Simulation summary

| Formula | Case | Theory | Remark | Result |
|---|---|---|---|---|
| PH on Al-terminated θ-CuAl2(001) | - | rev-vdW-DF2 | - | net Bader charge on the adsorbate -1.43 e; work function change on adsorption (one adsorbate per 1.46 nm²) -0.07 eV; highest harmonic wavenumber of the adsorbate 2252 cm-1 |
| orthorhombic Hf0.5Zr0.5O2 capacitor with TiN(111) electrodes and an excess of 5.6 oxygen atoms per nm² | added F atom (bonded to 2 Hf at 2.13 to 2.17 Å and 1 Ti at 2.20 Å; 2.0 Å into the orthorhombic Hf0.5Zr0.5O2 from the electrode's outer plane that the polarization points towards) at F on O's site (2.0 Å into the orthorhombic Hf0.5Zr0.5O2 from the electrode's outer plane that the polarization points towards) in a stack | DFT-r2SCAN | one small model of the interface; the oxide has a head-to-head domain wall | Bader charge of F (ground state) -0.85 e; gain of electrons on the atom with a core hole (in the bands within about 1 eV of the Fermi level) -0.01 |
| single Ru adatom on N-covered Cu(111) (θ_N = 0.25 ML) | - | RPBE | not checked against measurements; the adatom is metastable, as it's lower once it enters or rearranges the surface; it may sink or react before it hops; the added element's arrangement is assumed | hopping diffusion barrier in the easiest direction 2.176 eV |
| decomposition SiCl3N(CH3)2* → SiCl2N(CH3)2* + Cl* over Si-terminated IrSi(011), indexed with b < a < c | - | harmonic transition-state theory on RPBE//rev-vdW-DF2 | the reactant is unbound in this method, so this means little | log10 of the forward rate constant in s⁻¹ (200 °C) 7.0; log10 of the forward rate constant in s⁻¹ (300 °C) 7.9; log10 of the forward rate constant in s⁻¹ (400 °C) 8.6 |
| amorphous In-Ga-Zn oxide (In:Ga:Zn = 1:4:1) | Ga atom (bonded to 4 O at 1.80 to 1.87 Å) (the higher in coupling of 2 such), defect-free, quenched sample 2 | HSE06 on r2SCAN geometries | such values missed their lab check; a learned potential made the glass | quadrupole coupling C_Q of ⁷¹Ga 17.4 MHz |
| tetragonal (P42/nmc) ZrO2 with La on 6.25% of the cation sites, Ge on 3.12% of the cation sites and compensating vacancies on 1.56% of the O sites | stress-free, one quasi-random Zr29La2GeO63 cell | DFT (LDA) | the same calculation in r2SCAN+rVV10 missed its lab check | energy relative to the polar Pca21 phase -48.5 meV per formula unit |
| antipolar Pbca ZrO2 (100) slab in vacuum (6 cation layers) | indexed with a = 10.1 Å, b = 5.3 Å, c = 5.1 Å, coverage of 2 NH3 per 27 Å² on each surface | r2SCAN+rVV10 | not checked against measurements | surface stress along the cell's 5.08 Å edge (positive if tensile) -1.61 N/m; surface stress perpendicular to the cell's 5.08 Å edge (positive if tensile) -0.64 N/m; magnitude of the shear surface stress along the cell's 5.08 Å edge 0.00 N/m |
| bare Pnma-NiSi(010) (shortest cell edge along b) | Ni atom (bonded to 8 C) of intact adsorbed NiCp2, surface coverage 0.89 nm⁻² | r2SCAN on r2SCAN+rVV10 geometries | the thin slab distorts; the surface is metastable, as it has a lower form; partly dissociated, with a bond stretched by over 18%; a charge-transfer final state, so the main line may lie higher | Bader charge of Ni (with the core hole, counting its charge) 0.66 e; adsorbate's gain of Bader electrons with the core hole (which overstates the charge transfer) 0.76 |
| aqueous cleavage of the Ge-Ge bond of GeH2(GeH3)-GeH3 (a cluster model of germanium) by HF with acetic acid | 3 extra explicit H2O, [preassociated etchant] = 1 M, direct route, no adduct | ωB97M-V/C-PCM//B3LYP-D4 | this method missed its lab check; the change with temperature is unreliable; ωB97M-V's barriers for Ge and SiGe are far above those from measured etch rates | log10 of the Eyring rate per bond in s⁻¹ (80 °C, 1 mol/L of preassociated etchant) -13.9 |
| a-Ga-Zn-O (cation ratio Ga:Zn = 1:2) | O atom (neighbours Ga at 1.81 Å (which has 3 O), Zn at 1.99 Å (5 O), Zn at 2.03 Å (3 O), Zn at 2.11 Å (4 O); 2.68 Å from the defect) at an O vacancy holding one H (charge 0; as H on metal; the missing O was bonded to 2 Ga and 1 Zn; nearest metals Zn at 1.6 Å, Ga at 1.8 Å, Zn at 3.0 Å, Ga at 3.0 Å and Zn at 3.4 Å) | DFT-r2SCAN | a learned potential made the glass; this form is never the stable one in HSE06 | net s spin on the atom (in its PAW sphere) 0.004 electrons; net p spin on the atom (in its PAW sphere) 0.074 electrons |
| P21/c ZrO2 with 6.25% of the cations replaced by K, charge-balanced by O vacancies at 4.69% site concentration | zero external stress, random alloy modelled by one Zr30K2O61 SQS | r2SCAN+rVV10 | - | mean Bader charge of K 0.82 e; mean Bader charge of Zr 2.67 e; mean Bader charge of O -1.34 e |
| amorphous SiO2 with 4.1 OH/nm² | reaction [C2H3O2]* + Mo(cht)(CO)3 → [C2H3O2]Mo(cht)(CO)2* + CO (Mo(cht)(CO)3 = tricarbonyl(cycloheptatriene)molybdenum) at a full inhibitor layer of acetic acid (bound by AcOH + OH* → C2H3O2* + H2O; 3.4 per nm²), less one molecule per cell,, 1.45 nm² of surface per supercell | r2SCAN+rVV10 | an unconfirmed saddle; one patch of a glass that a learned potential made; the slab has a lower form | reacting Mo-O distance at the transition state 2.35 Å; reacting Mo-C distance at the transition state 2.59 Å |
| monoclinic hafnium oxide | Au_Hf, net spin moment: 0 μB for charge -3, 1 μB for charge -4 | HISS | it has rearranged away from the named sites; one charge is never the lowest (negative U); such barriers missed their lab check, and real ones can be far lower | classical capture barrier from the configuration-coordinate curves (electron capture at charge -3) 0.35 eV |
| bare NiAl(110) | surface Al atom (bonded to 6 Ni and 4 Al, and to I of the adsorbate; 0.1 Å below the adsorbate-free surface's top heavy atom) beside reacted HI (split into I (on Al and Ni) and H (on Ni)), coverage 1.08 per nm² | PBEsol ΔSCF on r2SCAN+rVV10 geometries | its lab check passed, but had no case like this; other products may be lower | core-level Al 2p3/2 binding-energy shift (relative to the substrate's own line) 0.54 eV |
| the reaction Ti(C6H6)* → Ti* + C6H6* on Si-terminated TiSi(210) (axes b < c < a) | - | harmonic transition-state theory on rev-vdW-DF2 | this method missed its lab check on barriers; no saddle was found on the path | log10 of the forward rate constant in s⁻¹ (200 °C) -4.4; log10 of the forward rate constant in s⁻¹ (300 °C) -1.0; log10 of the forward rate constant in s⁻¹ (400 °C) 1.5; log10 of the backward rate constant in s⁻¹ (300 °C, per site at unit coverages) 13.0 |
| dissociation of adsorbed CH3CH2CH2CH3 into CH3CH2CH2CH2* and H* on Al-terminated Al3Ti(110) | - | optB88-vdW//rev-vdW-DF2 | not checked against measurements | reaction energy (each species adsorbed separately) 0.54 eV |
| amorphous InGaZnO4 of low density (4.75 g/cm³) | In atom (with a share of the trapped electrons; neighbours O at 2.17, 2.20 and 2.20 Å; nearest metal Zn at 2.54 Å; 2.87 Å from the defect) at an O vacancy (charge 0; the missing O was bonded to 2 In, 1 Ga and 1 Zn; nearest metals Ga at 2.0 Å, Zn at 2.5 Å, In at 2.6 Å, In at 2.9 Å and Zn at 3.3 Å) | DFT-r2SCAN | such values missed their lab check, which had only other elements; a learned potential made the glass | quadrupole coupling C_Q of ¹¹⁵In -296 MHz; field-gradient asymmetry η 0.76 |
| amorphous Si3N4 with 4.3 NH2 and 4.3 NH per nm² | bis(tert-butylimido)bis(dimethylamido)molybdenum adsorbed on a full inhibitor layer of acetic acid (bound by AcOH + NH2* → C2H3O2* + NH3; 4.3 per nm²), less one molecule per cell,, 1.16 nm² cell | r2SCAN+rVV10 | one patch of a glass that a learned potential made; the slab has a lower form | shortest distance from the molecule's N to an inhibitor's H 2.45 Å; height of the precursor's Mo above the undisturbed layer's top heavy atom 2.1 Å; net Bader charge of the adsorbed molecule 0.04 e |
| pristine C54 TiSi2(001) | F atom (bonded to B, and to Ti of the surface; one of 2 alike) of intact adsorbed BF3, surface coverage 0.64 nm⁻² | RPBE ΔSCF on r2SCAN+rVV10 geometries | its lab check passed, but had no case like this; the thin slab distorts; the surface is metastable, as it has a lower form | core-level F 1s binding energy (from the Fermi level, calibrated to one measured line) 686.05 eV |
| amorphous Al2O3 with 7.2 OH per nm² | reaction O-H* + Ru(tmm)(CO)3 → O-Ru(CO)3(tmm·H)* (Ru(tmm)(CO)3 = tricarbonyl(trimethylenemethane)ruthenium) at a full inhibitor layer of bis(dimethylamino)dimethylsilane (bound by SiMe2(NMe2)2 + H* → SiC4H12N* + C2H7N; 1.8 per nm²), 1.11 nm² cell | HSE06-D3(BJ)//r2SCAN+rVV10 | not checked against measurements; an unconfirmed saddle; one patch of a glass that a learned potential made; the slab has a lower form | transition-state energy (relative to the separated reactants) 1.16 eV; activation barrier (from the adsorbed state) 1.73 eV; shift of the transition-state energy by the inhibitor (inhibited less uninhibited surface, each at its best site) 0.50 eV |
| amorphous In-Ga oxide (In:Ga = 1:5) | Ga atom (neighbours O at 1.80, 1.83 and 1.85 Å; nearest metal Ga at 2.89 Å; 2.4 Å from the defect) with the most spin in its sphere at an O vacancy holding one H (charge 0; as H on metal; the missing O was bonded to 3 Ga; nearest metals Ga at 1.8 Å, Ga at 1.8 Å, Ga at 2.4 Å, Ga at 3.4 Å and Ga at 3.5 Å) | HSE06 on r2SCAN geometries | a learned potential made the glass; this form is never the stable one in HSE06 | net s spin on the atom (in its PAW sphere) 0.058 electrons; net p spin on the atom (in its PAW sphere) 0.096 electrons; net d spin on the atom (in its PAW sphere) 0.016 electrons |
| amorphous Si44N62H26 (a model of SiN:H at 20 at.% H concentration) | reaction Si-H + NH3 → Si-NH2 + H2 of one molecule with one Si-H bond, attack at a single representative 1.48 Å bond, on a four-coordinate Si with H at 1.48 Å and N at 1.71, 1.75 and 1.75 Å, departing H bound to 1 Si | r2SCAN+rVV10 | the glass is a bond-switching model | calculated gap of the cell at Γ (before the molecule comes) 4.00 eV; calculated gap of the cell at Γ (with the molecule beside it, before it reacts) 4.05 eV; calculated gap of the cell at Γ (in the product) 3.98 eV |
| subsurface interstitial N under the Si-terminated TaSi2(10-12) surface | 1.0 N atoms/nm², most stable site 2.15 to 4.3 Å deep | rev-vdW-DF2 | this method missed its lab check on pure metals | absorption energy (N taken from gaseous NH3 minus 3/2 H2, negative if exothermic) 2.04 eV; energy relative to N on the surface 2.61 eV |
| gaseous NiCl2 | name: nickel dichloride | ωB97M-V//ωB97X-D3(BJ) | - | Ni 3d share of the orbital emptied by vertical ionization 77 %; Cl 3p share of the orbital emptied by vertical ionization 15 %; Ni 4s share of the orbital emptied by vertical ionization 7 %; root-mean-square radius of the orbital emptied by vertical ionization 1.1 Å |
| cyclo[C(CHC)CCHCHCH]/RuAl(100) adsorption system (Al-terminated surface) | - | rev-vdW-DF2 | - | shortest bond from adsorbate C to surface Al 1.94 Å; shortest bond from adsorbate C to surface Ru 2.23 Å; longest C-C bond length within the adsorbate 1.47 Å |
| aqueous reaction of H2O2 with GeH(OH)2-GeH3 (a model cluster for germanium) that oxidizes the Ge–Ge bond | 3 more waters included explicitly, 1 mol dm⁻³ etchant, oxidation proceeds stepwise | r2SCAN-D4/SMD//B3LYP-D4 | this method missed its lab check | Gibbs energy of the reactant complex relative to the separated reactants (25 °C) 12.8 kJ/mol; Gibbs energy of the intermediate relative to the separated reactants (adduct, 25 °C) 66.6 kJ/mol; Gibbs energy of the second transition state relative to the separated reactants (Ge-O forms, Ge-Ge breaks and O-O breaks, 25 °C) 91.5 kJ/mol; Gibbs energy of the product complex relative to the separated reactants (25 °C) -359.9 kJ/mol |
| amorphous In-Ga-Zn oxide (In:Ga:Zn = 2:1:3) | O atom (bonded to 1 In and 3 Zn; 3.94 Å from the defect) at interstitial H (charge +1; as a hydroxyl; nearest metals Zn at 2.3 Å, In at 2.3 Å, Zn at 2.4 Å, Ga at 2.7 Å and Zn at 3.0 Å) | DFT-r2SCAN | not checked against measurements; a learned potential made the glass; without the cell's charged background, about 0.2 eV higher per unit of positive charge; with the core hole its sign may differ | initial-state O 1s binding-energy shift (relative to its element's mean in the defect-free film) -0.54 eV; initial-state O 1s binding-energy shift (relative to the same atom without the defect) 0.18 eV |
| β-Ga2O3:Mo (C2/m, [Mo] = 6.3×10²⁰ cm⁻³, on 1.67% of Ga sites) | uncharged dopants in a regular array, each next to 6 oxygen atoms, r2SCAN lattice as before doping, SOC ignored | DFT-r2SCAN | not checked against measurements | calculated mean energy of the second-lowest majority-spin impurity band in the gap (above the valence band edge) 2.64 eV; calculated bottom of the second-lowest majority-spin impurity band in the gap (above the valence band edge) 2.60 eV; calculated top of the second-lowest majority-spin impurity band in the gap (above the valence band edge) 2.68 eV; filling of the second-lowest majority-spin impurity band in the gap 100 %; share on Mo of the second-lowest majority-spin impurity band in the gap 79 %; share on Mo's neighbors of the second-lowest majority-spin impurity band in the gap 14 % |
| reaction CHNH* → CH* + NH* on Mo/Si-terminated tetragonal MoSi2(110) | - | optB88-vdW//rev-vdW-DF2 | not checked against measurements | reaction energy (each species adsorbed separately) -1.05 eV |
| SiOCN glass (H atomic fraction 11%, model stoichiometry Si40O40N18C10H14) | one Ne atom, at the diffusion bottleneck of one supercell, ring containing 8 Si, 1 C, 2 N and 5 O, centred 2.13 Å from the nearest atom of the undistorted network, closest approach Ne···H 2.23 Å | transition-state theory on r2SCAN+rVV10 | not checked against measurements; the glass is a bond-switching model; uncertain by an order of magnitude or more; a real film may be far more permeable | log10 of the permeability in mol/(m s Pa) (that cell's, dilute gas, 25 °C) -13.9; log10 of the permeability in mol/(m s Pa) (that cell's, dilute gas, 200 °C) -13.7; log10 of the permeability in mol/(m s Pa) (that cell's, dilute gas, 400 °C) -13.6 |
| otherwise hydrogen-terminated Si(001) 2x1 surface | reaction BCl3(g) → BCl2* + Cl* (dissociative adsorption; BCl2 goes to the Ge atom and Cl to the Si atom) at the two atoms of one dimer (bare Si and bare Ge), slab model with a 2.36 nm² lateral cell | r2SCAN+rVV10 | this method missed its lab check on barriers; no saddle was found | activation barrier (from the start of the path) 0.00 eV |
| isolated system of one neutral yttrium atom and one neutral hafnium atom | lowest state found, impact parameter b = 0, vs. E_cm | scalar-relativistic LDA | not checked against measurements | distance of closest approach (at 300 eV) 0.931 Å; distance of closest approach (at 1000 eV) 0.691 Å; distance of closest approach (at 3000 eV) 0.512 Å |